First-principles data

PBEsol ΔSCF on r²SCAN+rVV10 geometries gives a C atom (bonded to 3 H and Al) of intact adsorbed AlMe2Cl on clean c-TaN(100) with a distorted structure (areal coverage of 0.65 per square nanometer) (remark: its lab check passed, but had no case like this; the thin slab distorts; the surface is metastable, as it has a lower form; the slab is probably too thin, so it may be 0.4 eV off; the hole is probably overscreened in this small cell) a C 1s BE (vs. EF, one-point calibration to experiment) of 284.54 eV. PBEsol ΔSCF on r²SCAN+rVV10 geometries predicts that a C atom (bonded to 2 H, and to Cl and Si of the surface) of intact adsorbed CH2 on Cl–Si(100)(2×1) with one Si–Cl bond per dimer atom (areal coverage of 0.85 per square nanometer) (remark: at best metastable, as a reacted form is lower; less sure, as electrons probably drifted into a level that the hole pulls down) has a C 1s BE (vs. E_vac of the adsorbate-free surface, one-point calibration to experiment) of 290.95 eV. PBEsol ΔSCF on r²SCAN+rVV10 geometries predicts that a C atom (bonded to H and 2 O) of intact adsorbed HCOOH on chlorinated monoclinic HfO2(-111), with 2.3 terminal Cl and 6.9 bridging Cl per nm² (coverage 0.76 per nm²) (remark: its lab check passed, but had no case like this; less sure, as electrons probably drifted into a level that the hole pulls down) has a C 1s BE (vs. E_vac of the adsorbate-free surface, one-point calibration to experiment) of 295.07 eV. RPBE ΔSCF on r²SCAN+rVV10 geometries predicts that a C atom (bonded to 3 H and C; C-C 1.52 Å) of intact adsorbed ZnEt2 on (2×2)-O_hcp/Ru(0001) at θ_O = 0.25 (areal coverage of 0.57 per square nanometer) (remark: its lab check passed, but had no case like this; at best metastable, as a reacted form is lower) has a C 1s BE (vs. EF, one-point calibration to experiment) of 283.91 eV. r²SCAN ΔSCF on r²SCAN+rVV10 geometries predicts that a C atom (in C2H5OSi; bonded to 2 H, O and C) of the adsorbed product of the step O-H* + (O)2Si(OEt)2* → (O)3Si(OEt)* + EtOH (earlier: Si(OEt)4 binds at O-H and loses OEt as EtOH, then the grafted group loses OEt as EtOH to another O-H) on amorphous SiO2 with 4.1 OH per nm² (coverage 0.69 per nm²) (remark: its lab check passed, but had no case like this; one small patch, and a learned potential made the glass; the surface is metastable, as it has a lower form; the product may have lower forms) has a C 1s BE (vs. E_vac of the adsorbate-free surface, one-point calibration to experiment) of 292.00 eV. r²SCAN ΔSCF on r²SCAN+rVV10 geometries gives a C atom (bonded to N and 3 C; C-N 1.44 Å, C-C 1.53 to 1.54 Å) of intact adsorbed Mo(NtBu)2(NMe2)2 on amorphous Al2O3 with 7.2 OH per nm² (coverage 0.45 per nm²) (remark: its lab check passed, but had no case like this; one small patch, and a learned potential made the glass; the surface is metastable, as it has a lower form; at best metastable, as a reacted form is lower; a bond of the surface opens) a C 1s BE (vs. E_vac of the adsorbate-free surface, one-point calibration to experiment) of 291.75 eV. r²SCAN ΔSCF on r²SCAN+rVV10 geometries predicts that a C atom (bonded to 3 C and Ir) of intact adsorbed (1,5-cyclooctadiene)(ethylcyclopentadienyl)iridium on p(2×2)-O/Ir(111) (0.25 ML, fcc hollow) (areal coverage of 0.98 per square nanometer) (remark: its lab check passed, but had no case like this) has a C 1s BE (vs. EF, one-point calibration to experiment) of 285.04 eV. r²SCAN ΔSCF on r²SCAN+rVV10 geometries gives a C atom (in C14H17Ru; bonded to H, 2 C and Ru, and to Ta of the surface) of reacted Ru(EtCp)2 (split into C14H17Ru (on Ta) and H (on Ta)) on pristine Ta(110) (areal coverage of 0.81 per square nanometer) (remark: its lab check passed, but had no case like this; other products may be lower) a C 1s BE (vs. EF, one-point calibration to experiment) of 284.69 eV. RPBE ΔSCF on r²SCAN+rVV10 geometries predicts that a C atom (in C2H6Al; bonded to 3 H and Al) of the adsorbed product of the step AlHMe2 → AlMe2* + H* on pristine W(110) (areal coverage of 0.88 per square nanometer) (remark: its lab check passed, but had no case like this; the product may have lower forms) has a C 1s BE (vs. EF, one-point calibration to experiment) of 283.28 eV. PBEsol ΔSCF on r²SCAN+rVV10 geometries gives a C atom (in C2H3O2, which has no bond to the surface; bonded to 3 H and C) of reacted acetic acid (split into C2H3O2 (with no bond to the surface) and H (on N)) on GaN(0001) slab with a mixed top termination of 75% Ga–NH2 and 25% Ga–NH3 (areal coverage of 0.95 per square nanometer) (remark: its lab check passed, but had no case like this; the slab has an unscreened polarization field; the slab's own field lowers the top's lines by roughly 0.2 eV against the substrate's; other products may be lower) a C 1s BE (vs. E_vac of the adsorbate-free surface, one-point calibration to experiment) of 288.89 eV. PBEsol ΔSCF on r²SCAN+rVV10 geometries gives a C atom (in a molecule with no bond to the surface; bonded to 2 H and 2 C) of intact adsorbed EtCOOH on (0001) face of beta-Si3N4 bearing 6.0 NH2 and 6.0 NH species per square nanometre (areal coverage of 0.67 per square nanometer) (remark: its lab check passed, but had no case like this) a C 1s BE (vs. E_vac of the adsorbate-free surface, one-point calibration to experiment) of 289.56 eV. PBEsol ΔSCF on r²SCAN+rVV10 geometries predicts that a C atom (in CH4GaO; bonded to 3 H and Ga) of the adsorbed product of the step O-GaMe2* + H2O → O-GaMe(OH)* + CH4 (earlier: GaMe3 binds at O-H and loses Me as CH4) on bixbyite (Ia-3) In2O3 with a hydroxylated (111) face carrying bridging OH at an areal density of 3.4 nm⁻² (areal coverage of 0.56 per square nanometer) (remark: its lab check passed, but had no case like this; the product may have lower forms) has a C 1s BE (vs. E_vac of the adsorbate-free surface, one-point calibration to experiment) of 288.50 eV. HSE06 ΔSCF on r²SCAN+rVV10 geometries predicts that a C atom (in C6H16N, which has no bond to the surface; bonded to 3 H and C; one of 3 alike) of reacted NEt3 (turned into C6H16N (with H from the slab, with no bond to the surface)) on hydroxylated anatase TiO2(001), with 4.7 terminal OH per nm² (coverage 0.78 per nm²) (remark: the real surface's full reconstruction is left out; other products may be lower) has a C 1s BE (vs. E_vac of the adsorbate-free surface, one-point calibration to experiment) of 291.29 eV. r²SCAN ΔSCF on r²SCAN+rVV10 geometries gives a C atom (in C2H6ClSi; bonded to 3 H and Si; one of 2 alike) of reacted SiMe2Cl2 (split into C2H6ClSi (on Ti) and Cl (on Ti)) on bare TiN(100) surface (areal coverage of 0.86 per square nanometer) (remark: its lab check passed, but had no case like this; other products may be lower; the hole is probably overscreened in this small cell) a C 1s BE (vs. EF, one-point calibration to experiment) of 284.37 eV. PBEsol ΔSCF on r²SCAN+rVV10 geometries predicts that a C atom (bonded to 3 H and N; one of 2 alike) of intact adsorbed SiMe3(NMe2) on bare Pt(111) (coverage 0.94 per nm²) (remark: its lab check passed, but had no case like this) has a C 1s BE (vs. EF, one-point calibration to experiment) of 284.89 eV. HSE06 ΔSCF on r²SCAN+rVV10 geometries gives a C atom (in C6H16NSi; bonded to 3 H and C; one of 4 alike) of reacted SiH3(NiPr2) (split into C6H16NSi (on O) and H (on Zn)) on hydroxylated w-ZnO(0001) with a bridging OH coverage of 5.6 nm⁻² (areal coverage of 0.92 per square nanometer) (remark: its lab check passed, but had no case like this; the slab has an unscreened polarization field; the slab's own field lowers the top's lines by roughly 0.2 eV against the substrate's; other products may be lower) a C 1s BE (vs. E_vac of the adsorbate-free surface, one-point calibration to experiment) of 288.45 eV.